Simulation summary

When Mo3 S5 Se5 Ta2 (space group Cm, monoclinic) is calculated with r2SCAN+D3(BJ), the lattice parameter a is 12.62 Å, the cell parameter along the b axis is 3.308 Å, the lattice parameter c is 14.74 Å, the density is 6.774 g/cm3, the mean nearest-neighbour distance is 2.465 Å and the lattice angle β of the conventional cell is 106.2 °.
We ran r²SCAN on titanium at the scandium position (Ti(Sc)) in Rh1 Sc1 Zn4 (space group F-43m, cubic) (1 out of 4) and found that its net magnetic moment of the simulation cell (spin only) is 1 Bohr magnetons and its maximum atom-resolved spin moment is 1.011 Bohr magnetons.
We ran r2SCAN+rVV10+SOC on the As2 Ga1 In2 Sb1 (100) surface (space group I-4m2, tetragonal) (slab thickness = 4.3 Å) (remark: doubtful: it includes the strain energy of another functional's geometry) and found that its E_surf is 0.54 J/m2.
When the Ag2 Ca1 In1 (10-10) surface (space group P63/mmc, hexagonal) (slab thickness = 4.1 Å) is calculated with r2SCAN+D4, the E_surf is 1.05 J/m2.
When tantalum at the platinum position (Ta(Pt)) (site 1 of 2) in D0c Pt3Al (1 out of 24) is calculated with r²SCAN, the density of electronic states g(E) within roughly 0.4 eV on either side of the Fermi level is 0.441 states/eV per atom.
When zinc at the silver position (Zn(Ag)) in Ag1 Cu1 Ga4 (space group P4/mmm, tetragonal) (1 out of 4) is calculated with r²SCAN, the substitution energy is -0.04 eV.
When a (0001) film of Mn2Ga2Sn (about 15 Å thick (on the ordered crystal's own axes), with Al for the outermost Ga) is calculated with PBEsol, the mean nearest-neighbour distance is 2.501 Å, the vertical distance between the top and bottom atoms is 13.61 Å and the nearest-neighbour separation between a substitutional atom and the host film is 2.474 Å.
We ran HSE06 on Pt6Cu5As (space group Immm) and found that its density of electronic states g(E) within roughly 0.4 eV on either side of the Fermi level is 0.299 states/eV per atom.
When the (001) surface of Cu2ZrSSeTe (space group C2/m) (14.0 Å film) is calculated with HSE06, the mean nearest-neighbour distance is 2.443 Å, the z_max − z_min of the slab's atomic positions is 12.88 Å and the smallest interatomic separation is 2.361 Å.
When the Ca2 Ni1 (010) surface (space group Pnma, orthorhombic) (slab thickness = 9.9 Å) is calculated with HSE12s, the vacuum work function is 2.92 eV.
When chromium pentafluoride (space group C2/c, monoclinic) is calculated with rVV10, the calculated largest energy gap near the Fermi level is 1.314 eV and the calculated E_gap (HOMO-LUMO) is 0.075 eV.
We ran MS0 on V6RhSi (space group Pm-3) and found that its density of electronic states g(E) within roughly 0.4 eV on either side of the Fermi level is 1.020 states/eV per atom.
When a neutral Sr vacancy in SrHfZr2N4 (space group R3m) (32-atom cell) is calculated with r²SCAN, the density of electronic states g(E) within roughly 0.4 eV on either side of the Fermi level is 0.212 states/eV per atom.
When Ba1 S5 Sn1 Sr3 (space group Cm, monoclinic) is calculated with HSE06, the median optical transition energy is 5.460 eV.
We ran r2SCAN+SOC on a neutral Al-on-Sb antisite (next to 1 Al and 3 Ga) in Ga5AlAs3Sb3 (space group P3m1) (48-atom cell, from the pure elements) (remark: doubtful: it includes the strain energy of another functional's geometry) and found that its energy of formation is 1.45 eV.
When nickel at the copper position (Ni(Cu)) in Ba1 Cu2 Ga5 (space group Immm, orthorhombic) (1 out of 8) is calculated with PBEsol, the density of electronic states g(E) within roughly 0.4 eV on either side of the Fermi level is 0.330 states/eV per atom.
When NiAs-type aluminium phosphide (space group P63/mmc, hexagonal) is calculated with LDA, the enthalpy of formation is -0.43 eV atom⁻¹. Experiment gives AlP (F-43m) a formation enthalpy of -166.5 kJ/mol (single crystal, 298 K).
We ran r²SCAN on HfTi4NbN6 (space group Pm) and found that its density of electronic states g(E) within roughly 0.4 eV on either side of the Fermi level is 0.394 states/eV per atom.
We ran HISS on the (100) surface of PtNi3Al4 (space group I4/mmm) (4.1 Å film) and found that its calculated band-gap energy is 0.00 eV.
We ran r²SCAN on a neutral gallium self-interstitial (Ga(i)) in As5 Ga5 In2 Sb2 (space group Cm, monoclinic) (42-atom supercell, referenced to the pure elements) (remark: doubtful) and found that its energy of formation is 2.32 eV.
We ran HSE06 on a neutral arsenic vacancy (V(As)) (site 2 of 7) in Al5 As7 Ga2 (space group R3m, rhombohedral) (42-atom supercell, referenced to the pure elements) (remark: doubtful: it includes the strain energy of another functional's geometry) and found that its energy of formation is 3.83 eV.
When a neutral niobium vacancy (V(Nb)) (site 3 of 3) in Nb7 Rh1 (space group R-3m, rhombohedral) (supercell of 32 atoms, under rhodium-rich conditions) is calculated with r²SCAN, the energy of formation is 3.25 eV.
We ran HSE06 on gold at the silicon position (Au(Si)) in 1T-silicon ditelluride (space group P-3m1, trigonal) (x_Au = 5.56%) and found that its density of electronic states g(E) within roughly 0.4 eV on either side of the Fermi level is 0.316 states/eV per atom.
When Cl3 Li1 Mn1 (space group R-3, rhombohedral) is calculated with r2SCAN+rVV10, the bulk modulus is 37 GPa.